TiN(001)/amorphous HfO2/TiN(001) with an excess of 5.2 O atoms nm⁻², N atom (bonded to 6 Ti at 2.08 to 2.32 Å; 2.1 Å into the electrode from the electrode's outer plane) in a stack by LAK ΔSCF on r2SCAN geometries (remark: atoms' shifts narrowly missed their lab check; one small model of the interface; the stack has a lower, rebuilt form) → XPS binding energy of N 1s with respect to the Fermi level, calibrated to a single experimental line 396.88 eV, shift in N 1s binding energy from its average over the electrode's interior nitrogen atoms -0.36 eV